At the r2SCAN on HSE06 geometries level, Ga on Si's site in beta-Si3N4 (P63/m) (charge 0, spin 1/2, about Cs symmetry, nucleus: Si with 4 N at 1.69 to 1.75 Å, 4.45 Å from the atom with the most spin, mean of 2 alike) shows a N↑ − N↓ in the atom's Voronoi cell of -0.001 electrons. At the PBEsol on HSE06 geometries level, C_O in baddeleyite-type HfO2 (charge +1, spin 1/2, on the O site with 3 Hf at a mean 2.08 Å, about C1 symmetry, nucleus: Hf with 7 O at 2.04 to 2.24 Å, 3.14 Å from the atom with the most spin) shows a N↑ − N↓ in the atom's Voronoi cell of 0.012 electrons. At the DFT-HSE06 level, Cr_Si in 4H-SiC (P63mc, hexagonal) (4H polytype, charge -1, spin 3/2, on the quasi-cubic site of Si, about Cs symmetry, nucleus: Si with 4 C at 1.85 to 1.89 Å, 3.08 Å from the atom with the most spin, mean of 4 alike) shows a N↑ − N↓ in the atom's Voronoi cell of 0.019 electrons, a s-projected spin magnetization within the atom's PAW sphere of 0.005 electrons and a net p-electron spin within the atom's projector augmented-wave sphere of 0.006 electrons. According to DFT-HSE06, Se on Si's site next to a vacancy of Si in diamond cubic Si (Fd-3m) (charge -1, spin 1/2, about Cs symmetry, nucleus: Si with 4 Si at 2.36 Å, 4.08 Å from the atom with the most spin, mean of 2 alike) (remark: sensitive to the k-mesh) has a N↑ − N↓ in the atom's Voronoi cell of 0.016 electrons, a s-projected spin magnetization within the atom's PAW sphere of 0.002 electrons, a net p-electron spin within the atom's projector augmented-wave sphere of 0.006 electrons and a d contribution to the site's PAW-sphere spin magnetisation of 0.001 electrons. According to PBEsol on HSE06 geometries, the (O_i + O_i) complex in alpha-quartz SiO2 (P3221, trigonal) (charge -1, spin 1/2, about C1 symmetry, nucleus: Si with 5 O at 1.63 to 2.03 Å, 2.03 Å from the atom with the most spin) has a N↑ − N↓ in the atom's Voronoi cell of -0.001 electrons. According to PBEsol on HSE06 geometries, a vacancy of Si in zinc-blende SiGe (F-43m) (an ordered alloy, charge -1, spin 3/2, about Td symmetry, nucleus: Si with 4 Ge at 2.40 to 2.42 Å, 2.42 Å from the atom with the most spin, mean of 12 alike) has a N↑ − N↓ in the atom's Voronoi cell of 0.054 electrons. At the r2SCAN on HSE06 geometries level, a vacancy of O next to a vacancy of O in Si2N2O (Cmc21) (charge -1, spin 1/2, about Cs symmetry, nucleus: Si with 1 O at 1.64 Å and 3 N at 1.72 to 1.74 Å, 3.07 Å from the atom with the most spin, mean of 2 alike) shows a N↑ − N↓ in the atom's Voronoi cell of 0.002 electrons.